Calculated properties

According to LDA, an atomically thin sheet of WTiTeSe3 (remark: doubtful: it includes the strain energy of another functional's geometry) has a mixing energy relative to isostructural WTiTe4 and WTiSe4 sheets of -3.825 meV/atom.